{"compound": "NbWB2", "space_group": "Amm2", "method": "anisotropic Eliashberg theory in PBEsol", "Tc obtained by solving the anisotropic Eliashberg equations [K]": 2.7}
{"compound": "Ba2ZnO2Te", "space_group": "P4/mmm", "method": "HSE06", "computed band gap [eV]": 0.88}
{"compound": "K4Cu12Se11", "space_group": "I-42m", "method": "r2SCAN+rVV10", "formation enthalpy [eV atom⁻¹]": -0.45}
{"compound": "Na5PS4I2", "space_group": "Amm2", "method": "r2SCAN+rVV10", "computed band gap [eV]": 2.78}
{"compound": "dehydrated K-natrolite (K2Al2Si3O10)", "method": "r2SCAN", "formation enthalpy [eV atom⁻¹]": -3.01}
{"compound": "TaNbSe2Cl2", "space_group": "Pmn21", "method": "optB86b-vdW", "density [g/cc]": 6.69}
{"compound": "MgSn3SbTe3", "space_group": "Pm-3m", "method": "r2SCAN", "density [g/cc]": 6.16, "decomposition energy (negative if stable) [meV per atom]": 59, "cohesion energy [eV atom⁻¹]": 2.94, "N(EF) [per eV per atom]": 0.40}
{"compound": "KIO3", "space_group": "P1", "method": "r2SCAN", "largest squared coupling factor of the longitudinal thickness mode [%]": 22.1, "maximum longitudinal piezoelectric strain coefficient [pC/N]": 22.9, "e33,max [C/m²]": 0.93, "highest e31,f of a substrate-clamped film [C/m²]": 0.33, "largest g33 over all crystal orientations [mV m/N]": 249.6, "largest ratio of the squared effective piezoelectric coefficient e31,f to the absolute permittivity [GPa]": 1.2}
{"compound": "GeSO4", "space_group": "Pnma", "method": "HSE06", "formation enthalpy [eV atom⁻¹]": -1.28}
{"compound": "Ca3Mg2Au2P4", "space_group": "P-3m1", "method": "r2SCAN+rVV10", "width of the photon-energy interval showing hyperbolic behaviour [eV]": 0.00, "CIELAB chroma C*ab": 8, "L*": 69, "a*": -8, "color coordinate b*": 2, "planar-surface αs [%]": 67}
{"compound": "sulfur trioxide", "space_group": "P21/c", "method": "r2SCAN+rVV10", "remark": "without LO-TO splitting", "highest Γ-point phonon frequency [cm-1]": 1523}
{"compound": "SrBi2S4", "space_group": "R-3m", "method": "r2SCAN", "density [g/cc]": 5.48, "decomposition energy (negative if stable) [meV per atom]": 57, "cohesion energy [eV atom⁻¹]": 3.56}